DFT results

With r²SCAN, we obtain for intermetallic SrIn2Sn2 (P-3m1) an average volume of strontium atoms by Bader partitioning of 21.7 Å^3, an average volume of indium atoms by Bader partitioning of 29.0 Å^3 and an average volume of tin atoms by Bader partitioning of 39.4 Å^3.
With r2SCAN+rVV10, we obtain for GaGeS (R-3m) an average volume of gallium atoms by Bader partitioning of 15.3 Å^3, an average volume of germanium atoms by Bader partitioning of 21.4 Å^3 and an average volume of sulfur atoms by Bader partitioning of 29.7 Å^3.
With r²SCAN, we obtain for Y8CTe4S3 (R-3m) an average volume of yttrium atoms by Bader partitioning of 16.2 Å^3, an average volume of carbon atoms by Bader partitioning of 23.1 Å^3, an average volume of tellurium atoms by Bader partitioning of 38.8 Å^3 and an average volume of sulfur atoms by Bader partitioning of 28.0 Å^3.
Calculations on BaSnAs2 (barium tin arsenide) (I4/mcm) with r2SCAN+rVV10 yield an average volume of barium atoms by Bader partitioning of 25.9 Å^3, an average volume of tin atoms by Bader partitioning of 23.1 Å^3 and an average volume of arsenic atoms by Bader partitioning of 31.7 Å^3.
Calculations on Cu5Au6Si (Immm) with r²SCAN yield an average volume of copper atoms by Bader partitioning of 11.0 Å^3, an average volume of gold atoms by Bader partitioning of 18.4 Å^3 and an average volume of silicon atoms by Bader partitioning of 11.4 Å^3.
With r2SCAN+rVV10, we obtain for LaCuCl4 (lanthanum copper chloride) (I4_1/amd) an average volume of lanthanum atoms by Bader partitioning of 20.1 Å^3, an average volume of copper atoms by Bader partitioning of 15.1 Å^3 and an average volume of chlorine atoms by Bader partitioning of 31.3 Å^3.
Calculations on intermetallic Ti2CrIr (P4/mmm) with r²SCAN yield an average volume of titanium atoms by Bader partitioning of 9.8 Å^3, an average volume of chromium atoms by Bader partitioning of 16.2 Å^3 and an average volume of iridium atoms by Bader partitioning of 21.8 Å^3.
Calculations on V2B3 (vanadium boride) (Cmcm) with r²SCAN yield an average volume of vanadium atoms by Bader partitioning of 8.4 Å^3 and an average volume of boron atoms by Bader partitioning of 8.1 Å^3.
With r2SCAN+U, we obtain for Li2FeIn(P2O7)2 (P1) an average volume of lithium atoms by Bader partitioning of 3.5 Å^3, an average volume of iron atoms by Bader partitioning of 7.5 Å^3, an average volume of indium atoms by Bader partitioning of 11.4 Å^3, an average volume of phosphorus atoms by Bader partitioning of 2.8 Å^3 and an average volume of oxygen atoms by Bader partitioning of 16.2 Å^3.
Calculations on AcMnAsO6 (P312) with r2SCAN+U yield an average volume of manganese atoms by Bader partitioning of 6.7 Å^3, an average volume of actinium atoms by Bader partitioning of 22.2 Å^3, an average volume of arsenic atoms by Bader partitioning of 5.9 Å^3 and an average volume of oxygen atoms by Bader partitioning of 13.4 Å^3.
With r²SCAN, we obtain for La3AuSnS7 (lanthanum gold tin sulfide) (P6_3) an average volume of lanthanum atoms by Bader partitioning of 20.9 Å^3, an average volume of gold atoms by Bader partitioning of 20.6 Å^3, an average volume of tin atoms by Bader partitioning of 16.6 Å^3 and an average volume of sulfur atoms by Bader partitioning of 26.9 Å^3.
With r²SCAN, we obtain for intermetallic CoRh2Al8 (Immm) an average volume of cobalt atoms by Bader partitioning of 21.0 Å^3, an average volume of rhodium atoms by Bader partitioning of 33.0 Å^3 and an average volume of aluminum atoms by Bader partitioning of 9.0 Å^3.
Calculations on K2LaCl5 (potassium lanthanum chloride) (Pnma) with r2SCAN+rVV10 yield an average volume of potassium atoms by Bader partitioning of 20.3 Å^3, an average volume of lanthanum atoms by Bader partitioning of 20.2 Å^3 and an average volume of chlorine atoms by Bader partitioning of 31.7 Å^3.
Calculations on ZnInGaTe2S2 (P1) with r2SCAN+rVV10 yield an average volume of zinc atoms by Bader partitioning of 15.1 Å^3, an average volume of indium atoms by Bader partitioning of 21.3 Å^3, an average volume of gallium atoms by Bader partitioning of 15.2 Å^3, an average volume of tellurium atoms by Bader partitioning of 39.3 Å^3 and an average volume of sulfur atoms by Bader partitioning of 29.9 Å^3.
With r²SCAN, we obtain for AgAs (silver arsenide) (P2_12_12_1) an average volume of silver atoms by Bader partitioning of 18.9 Å^3 and an average volume of arsenic atoms by Bader partitioning of 22.1 Å^3.
With r²SCAN, we obtain for intermetallic ReMnIr6 (P4/mmm) an average volume of rhenium atoms by Bader partitioning of 12.5 Å^3, an average volume of manganese atoms by Bader partitioning of 9.3 Å^3 and an average volume of iridium atoms by Bader partitioning of 15.2 Å^3.
With r²SCAN, we obtain for LaCo6Si4 (lanthanum cobalt silicide) (P-6m2) an average volume of lanthanum atoms by Bader partitioning of 18.2 Å^3, an average volume of cobalt atoms by Bader partitioning of 12.0 Å^3 and an average volume of silicon atoms by Bader partitioning of 12.2 Å^3.
Calculations on RhGeF6 (P-1) with r²SCAN yield an average volume of rhodium atoms by Bader partitioning of 15.1 Å^3, an average volume of germanium atoms by Bader partitioning of 5.5 Å^3 and an average volume of fluorine atoms by Bader partitioning of 12.9 Å^3.
Calculations on InTaS2 (indium tantalum sulfide) (P-6m2) with r²SCAN yield an average volume of indium atoms by Bader partitioning of 27.0 Å^3, an average volume of tantalum atoms by Bader partitioning of 12.9 Å^3 and an average volume of sulfur atoms by Bader partitioning of 21.9 Å^3.
With r²SCAN, we obtain for Ti3Ni4Ga (P4/mmm) an average volume of titanium atoms by Bader partitioning of 9.7 Å^3, an average volume of nickel atoms by Bader partitioning of 15.1 Å^3 and an average volume of gallium atoms by Bader partitioning of 14.2 Å^3.
With r2SCAN+U, we obtain for LiCoF4 (lithium cobalt fluoride) (P2_1/c) an average volume of lithium atoms by Bader partitioning of 3.0 Å^3, an average volume of cobalt atoms by Bader partitioning of 7.2 Å^3 and an average volume of fluorine atoms by Bader partitioning of 13.4 Å^3.
With r2SCAN+U, we obtain for Cs2NaCoF6 (cesium sodium cobalt fluoride) (C2/m) an average volume of cesium atoms by Bader partitioning of 32.5 Å^3, an average volume of sodium atoms by Bader partitioning of 8.0 Å^3, an average volume of cobalt atoms by Bader partitioning of 7.2 Å^3 and an average volume of fluorine atoms by Bader partitioning of 14.9 Å^3.
With r²SCAN, we obtain for olivine-type NaYbGeO4 an average volume of sodium atoms by Bader partitioning of 8.2 Å^3, an average volume of ytterbium atoms by Bader partitioning of 12.8 Å^3, an average volume of germanium atoms by Bader partitioning of 8.0 Å^3 and an average volume of oxygen atoms by Bader partitioning of 16.2 Å^3.
Calculations on C8H5NiS5 (P21) with r2SCAN+rVV10 yield an average volume of nickel atoms by Bader partitioning of 12.1 Å^3, an average volume of carbon atoms by Bader partitioning of 10.6 Å^3, an average volume of hydrogen atoms by Bader partitioning of 6.2 Å^3 and an average volume of sulfur atoms by Bader partitioning of 26.2 Å^3.
Calculations on intermetallic Ca2ScAu4Ga3 (P-4m2) with r²SCAN yield an average volume of calcium atoms by Bader partitioning of 14.7 Å^3, an average volume of scandium atoms by Bader partitioning of 12.2 Å^3, an average volume of gold atoms by Bader partitioning of 28.7 Å^3 and an average volume of gallium atoms by Bader partitioning of 18.0 Å^3.
With r2SCAN+U, we obtain for NiGaCrO4 (P4122) an average volume of nickel atoms by Bader partitioning of 8.3 Å^3, an average volume of gallium atoms by Bader partitioning of 8.8 Å^3, an average volume of chromium atoms by Bader partitioning of 7.5 Å^3 and an average volume of oxygen atoms by Bader partitioning of 11.5 Å^3.
Calculations on Cs2OsO5 (cesium osmium oxide) (Fmm2) with r2SCAN+rVV10 yield an average volume of cesium atoms by Bader partitioning of 35.1 Å^3, an average volume of osmium atoms by Bader partitioning of 10.8 Å^3 and an average volume of oxygen atoms by Bader partitioning of 17.3 Å^3.
With r2SCAN+rVV10, we obtain for C10H6CuN6O8 (P-1) an average volume of copper atoms by Bader partitioning of 9.2 Å^3, an average volume of carbon atoms by Bader partitioning of 8.4 Å^3, an average volume of oxygen atoms by Bader partitioning of 15.5 Å^3, an average volume of nitrogen atoms by Bader partitioning of 10.5 Å^3 and an average volume of hydrogen atoms by Bader partitioning of 5.4 Å^3.
Calculations on beryllium chromite (BeCr2O4) (Pnma) with r2SCAN+U yield an average volume of beryllium atoms by Bader partitioning of 1.4 Å^3, an average volume of chromium atoms by Bader partitioning of 7.7 Å^3 and an average volume of oxygen atoms by Bader partitioning of 11.7 Å^3.
With r2SCAN+rVV10, we obtain for Cu2AsTe4 (P-42m) an average volume of copper atoms by Bader partitioning of 16.3 Å^3, an average volume of arsenic atoms by Bader partitioning of 23.4 Å^3 and an average volume of tellurium atoms by Bader partitioning of 34.3 Å^3.
Calculations on Zr2Fe3Si (zirconium iron silicide) (P6_3/mmc) with r²SCAN yield an average volume of zirconium atoms by Bader partitioning of 14.0 Å^3, an average volume of iron atoms by Bader partitioning of 14.3 Å^3 and an average volume of silicon atoms by Bader partitioning of 17.0 Å^3.
With r²SCAN, we obtain for CaAl2F8 (C2/c) an average volume of calcium atoms by Bader partitioning of 11.7 Å^3, an average volume of aluminum atoms by Bader partitioning of 3.1 Å^3 and an average volume of fluorine atoms by Bader partitioning of 14.5 Å^3.